First-principles data

formula; symmetry; case; method; remark; vertical emission energy if radiative (hole capture at charge -1) [eV]
monoclinic hafnium dioxide; #14; La–H complex (La_Hf–H_i), M_tot = 0 μ_B at q = 0, M_tot = 1 μ_B at q = -1; HSE06; "one charge is never the lowest (negative U); the host also self-traps holes; such energies were too low in their lab check"; 4.61